Simulation summary

crystal; symmetry; case; method; result
HfAuGa; P-6m2; +3% biaxial strain in the (0001) plane; GGA-PBE; volume per atom 19 Å³ per atom
VSeTe; P-6m2; -3.6% biaxial strain in the (0001) plane, other dimensions held; LDA; "density of electronic states g(E) within roughly 0.2 eV on either side of the Fermi level 1.008 states/eV per atom; spin polarization near the Fermi level -6.85 %; largest single-site spin moment (m_max) 0.547 μB"